Calculated properties

Crystal & Space group & Method & Remark & Barrier to splitting adsorbed H2O in RPBE [eV] & Transition-state energy for splitting H2O in RPBE [eV] \\
\hline
Sc$_{3}$TiN$_{4}$ (201) & Cmmm, orthorhombic & RPBE & on (201), O next to Sc, H to N and Sc & 0.15 & -0.20 \\